Computed values

Calculations on interstitial Cr in diamond-cubic Ge (Fd-3m) (at the measured lattice, charge +1, spin 5/2, about Td symmetry, nucleus: Ge with 4 Ge at 2.43 to 2.44 Å, 5.01 Å from the atom with the most spin, mean of 4 alike) with r2SCAN on HSE06 geometries (remark: the isotropic part lacks core polarization) yield an isotropic ⁷³Ge hyperfine constant of -2.77 MHz and a b(⁷³Ge) (hyperfine tensor with A∥ = a + 2b) of -0.04 MHz. Calculations on the band of the symmetric C-H stretch of CH3 bonded to N (3 modes per cell) at the reacting site after the step N-H* + Hf(NEtMe)4 → N-Hf(NEtMe)3* + HNEtMe on Si(100)-(2×1), with one NH2 and one H on each dimer, and every NH2 on the same side of the row (1.2 nm² cell) with DFT (PBEsol) (remark: not checked against measurements; the product may have lower forms; rough, from few k-points) yield an in-plane infrared intensity Ix + Iy per cell of 310 km/mol. Calculations on an O atom (bonded to 2 Ga and 1 Zn at 1.85 to 1.93 Å) in amorphous mixed oxide of indium, gallium and zinc in the atomic proportions 1:3:2 (no defects, quench #8) with LAK on r2SCAN geometries (remark: such values missed their lab check; a learned potential made the glass) yield a ¹⁷O NMR quadrupolar coupling parameter C_Q of 4.42 MHz. With PBE0-D3(BJ)/SMD//B3LYP-D4, we obtain for the aqueous cleavage of the Si-C bond of Si(OH)2-CH2 in the ring Si(OH)2CH2(SiH2CH2) (a cluster model of SiC or SiCO) by water (in neat water with 3 additional explicit waters, direct route without adduct formation) (remark: this method missed its lab check; the change with temperature is unreliable) a log10 of the pseudo-first-order Eyring rate constant per bond in s⁻¹ at 80 °C in pure water of -6.3 and a log10 of the pseudo-first-order Eyring rate constant per bond in s⁻¹ at 160 °C in pure water of -4.5. With DFT (LDA), we obtain for vacancy-compensated Sc-doped Pca2₁ HfO2, Sc on 6.25% of cation sites and vacancies on 1.56% of O sites ((001) film, +3% biaxial strain, Hf30Sc2O63 SQS cell, homogeneous polarization switching via Pbcm with O crossing the cation planes) (remark: the same calculation in r2SCAN+rVV10 missed its lab check; real films switch at far lower fields) an intrinsic coercive field from max. dE/dP along the path, forward switching of 16.8 MV/cm and a backward intrinsic coercive field (maximum-slope estimate from the switching path) of 16.5 MV/cm. Calculations on the reaction N2H4 → NHNH2* + H* (dissociative adsorption) on bare Pd(111) surface (1.05 nm² supercell) with r2SCAN+rVV10 (remark: r2SCAN+rVV10's magnetism here may be an artefact) yield a Bader charge of reacting Pd (TS) of 0.17 e, a Bader charge of reacting N (TS) of -0.60 e and a Bader charge of reacting H (TS) of 0.17 e. With DFT (PBEsol), we obtain for the band of the Si-O stretch of OH bonded to Si (mixed with the bend of OH bonded to Si; motion of the slab's own bonds; the lower in wavenumber of 2 such; one mode per cell) at the reacting site after the step Zr-O-H* + HfCl4 → Zr-O-HfCl3* + HCl (earlier: ZrCl4 binds at O-H and loses Cl as HCl, then H2O replaces the grafted group's Cl with OH, releasing HCl (three times)) on (101)-oriented alpha-cristobalite SiO2 with 4.9 Q3 Si-OH surface sites per nm² (1.6 nm² surface cell) (remark: the product may have lower forms) an average length of the stretching bonds of 1.633 Å. Calculations on the Mn_Zn defect in ZnInGaO4 (R3m) (ordered cell, q = +1, 4 unpaired spins, no phonon-electron scattering, n_def = 1e20 cm⁻³, isotropic average) with r2SCAN + T-matrix and Boltzmann transport (remark: this method missed its lab check on dopants that give free carriers; the defect's scattering is probably a little low; leaves out scattering by the defect's spin or reorientation; the real, disordered material conducts heat much less well) yield a κ_lat at 300 K with the defect modeled as a pure force-constant perturbation of 21.7 W/mK. With TASK on r2SCAN geometries, we obtain for zinc-blende SiC (3C, F-43m) with 3.12% V substitution on the C sublattice (1.5×10²¹ dopants/cm³) (periodic dopant array, charge state q = 0, cell fixed to the undoped r2SCAN lattice, local symmetry 3m, no SOC) (remark: not checked against measurements; the conduction band edge is ill-defined) a shift on doping of the fourth-lowest level into which the conduction band edge splits (majority spin) of 0.739 eV and a spectral weight of the fourth-lowest level into which the conduction band edge splits (majority spin) of 14 %. Calculations on the reaction AlCl3* → AlCl2* + Cl* on Rh(100) with RPBE//rev-vdW-DF2 (remark: this method puts whole depositions too far uphill) yield a reaction energy at infinite separation of the adsorbed species of -0.35 eV. Calculations on the surface reaction HCHO_ads → HCO_ads + H_ads on Mo(110) with 10.7 × 10¹⁴ cm⁻² of preadsorbed O (supercell area of 1.12 nm²) with rev-vdW-DF2 (remark: this method missed its lab check on clean surfaces' barriers; the layer has a lower arrangement that the search missed; any barrier to entering the layer is left out) yield a transition-state energy referenced to the vapour-phase reactant of -1.17 eV. Calculations on a Zn atom (bonded to 5 O at 1.97 to 2.20 Å) in amorphous In-Zn oxide (In:Zn = 1:2) (defect-free, quenched sample 6) with r2SCAN with semicore states (remark: such values missed their lab check; a learned potential made the glass) yield a ⁶⁷Zn C_Q of 10.7 MHz. With hybrid DFT (HSE06), we obtain for As on Ge's site next to Si on Ge's site in rutile GeO2 (P42/mnm) (in its lowest form at each charge) (remark: not checked against measurements) a min eig(Pij), elastic dipole tensor, q = -1, EF − E_VBM = 0 (positive for expansion) of 2.8 eV, an intermediate principal double-force moment of the defect (elastic dipole, positive = expansive), charge -1, Fermi level at the top of the valence band of 13.3 eV and a largest eigenvalue of the defect force-dipole tensor at charge -1, with the Fermi level at the valence band edge (positive when the defect expands the lattice) of 13.4 eV. With LAK on r2SCAN geometries, we obtain for a Ga atom (bonded to 5 O; 3.61 Å from the defect) at an O vacancy (charge 0; the missing O was bonded to 1 In and 3 Ga; nearest metals Ga at 1.4 Å, In at 2.0 Å, Ga at 2.3 Å, Ga at 2.6 Å and Ga at 3.5 Å) in amorphous mixed oxide of indium, gallium and zinc in the atomic proportions 1:2:1 (remark: such values missed their lab check; a learned potential made the glass) a quadrupole interaction constant C_Q of the ⁷¹Ga nucleus of 6.9 MHz. Calculations on the reaction Cu(Me-amd)* → Cu(CH3NC(CH3)NCH2)* + H* on Al-terminated θ-CuAl2(001) precovered with 16.4 H per nm² (1.46 nm² cell, Me-amd: N,N'-dimethylacetamidinate) with optB88-vdW//rev-vdW-DF2 (remark: the same calculation in rev-vdW-DF2 missed its lab check on clean surfaces' barriers; the surface itself rearranges; the layer rearranges into a higher form than its reference, and a lower one may exist; an adsorbed state may be short-lived; it may split as it lands; the barrier may be too high, as the path starts above the reactants' lowest state; the search may have missed a lower arrangement of the layer; may include a further rebuilding of the surface) yield an activation energy from the adsorbed reactant of 1.26 eV. With TASK on r2SCAN geometries, we obtain for GaAlAs2 (P-4m2) doped with magnesium to 6.8×10²⁰ cm⁻³ (6.25% of the aluminum sites) (neutral dopants arranged periodically in an ordered alloy, fixed undoped r2SCAN cell, without spin-orbit interaction) (remark: not checked against measurements) a Γ-valley energy relative to the conduction band minimum in the undoped host of 0.160 eV, a Γ-valley energy relative to the conduction band edge (doped minus undoped) of -0.009 eV, a conduction valley energy at k = 0.94·M (from Γ) relative to the CBM in the undoped host of 0.352 eV and a change in the conduction valley energy at 0.94 of the Γ→M path relative to the band edge due to doping of 0.013 eV. Calculations on a wurtzite-phase Al0.67Sc0.33N (0001) layer between two grounded Ir-terminated IrAl (001) contacts (8 cation planes thick, ordered alloy with zigzag chains of the rarer cation, CsCl-type IrAl strained to fit the film, abrupt single-domain model, polarized from bottom to top, with one N moved from the film's outermost layer into the electrode at the top interface, one per 83 Å², neutral cell, planes counted from the interface that the polarization points away from) with r2SCAN+rVV10 (remark: not checked against measurements; the electrode is strained by up to 5.7%) yield a band shift due to the defect at cation plane 1, relative to EF of 0.02 eV, a band shift due to the defect at cation plane 2, relative to EF of 0.02 eV, a band shift due to the defect at cation plane 3, relative to EF of 0.00 eV, a band shift due to the defect at cation plane 4, relative to EF of -0.01 eV, a band shift due to the defect at cation plane 5, relative to EF of 0.03 eV and a band shift due to the defect at cation plane 6, relative to EF of 0.06 eV. Calculations on the vapor-phase oxidative addition (OA) step Ru(CH2CHCHCH2)(CO)2 + CH3CH2I → Ru(CH2CHCHCH2)(C2H5)I(CO)2 with ωB97X-D3(BJ) (remark: the path may end in a higher isomer of the product) yield a r(C···I) in the product (cleaved bond) of 4.89 Å, a C–I Mayer bond order in the product (broken bond) of 0.06, a distance between the newly bonded Ru and C atoms in the product of 2.14 Å, a Mayer bond order between the newly bonded Ru and C atoms in the product of 0.89, a distance between the newly bonded Ru and I atoms in the product of 2.75 Å and a Mayer bond order between the newly bonded Ru and I atoms in the product of 0.81. With r2SCAN on r2SCAN+rVV10 geometries, we obtain for the reaction La-O + NH3 → La-NH2 + H-O of one molecule with one La-O bond in amorphous phase of La2O3 (one representative scissile bond (2.36 Å), attacked La centre bound to 6 O, leaving-group O bound to 4 La at 100°, 120° and 133° to the scissile bond) (remark: barely checked against measurements; a learned potential made the glass; other bonds change too; probably about 0.2 eV too low, to judge by coupled cluster on molecules; the search is unsure in glasses with a metal; the attacked bond doesn't fully break; a higher saddle may lie on the way) a saddle-point energy (isolated molecule + pristine glass taken as zero) of 1.32 eV. With HSE06 on r2SCAN geometries, we obtain for Ga-site B in the core of the 30° Ga-core Shockley partial in GaAs (F-43m) (Burgers vector 1/6⟨112⟩, line along ⟨110⟩, glide plane (111), core structure: glide set, with its core atoms paired along the line, one defect per 16.0 Å of line) (remark: not checked against measurements) a lowest-formation-energy charge state in the dislocation core, EF at midgap of 0.00 e and a most stable charge state in the bulk with the Fermi level at mid-gap of 0.00 e. With DFT (LDA), we obtain for h-BN-like ZnO with 2.08% Zr and 2.08% compensating vacancies on the cation sublattice, constrained to be planar (fully relaxed, single Zn46ZrO48 SQS) (remark: not checked against measurements) an a lattice parameter of 3.377 Å and a c-axis length of 4.428 Å. With G0W0 from r2SCAN + r2SCAN relaxation energies, we obtain for the Al_Sn defect in ordered inverse spinel Zn2SnO4 (P4_122) (remark: may be too deep; the host's gap may be too narrow; the carriers probably lie mostly on the host's atoms; not converged with the cell's size; not checked against measurements) an acceptor level (0/−1) above Ev of 0.88 eV. With r2SCAN with semicore states, we obtain for an O atom (bonded to 3 Ga at 1.83 to 1.91 Å) (the 4th highest in coupling of 5 such) in Ga2O3 (amorphous) (no defects, quench #5) (remark: such values missed their lab check; a learned potential made the glass) a ¹⁷O NMR quadrupolar coupling parameter C_Q of 5.73 MHz. With hybrid DFT (HSE06), we obtain for the (H_i–Mo_W) defect complex in tungstenite (WS2) (P6_3/mmc) (2H polytype, at the measured lattice, charge -1, Cs symmetry, local vibrational mode: the 3rd highest of 4, a bend or wag of H across its bond to S) a harmonic wavenumber ν̃ of 770 cm⁻¹.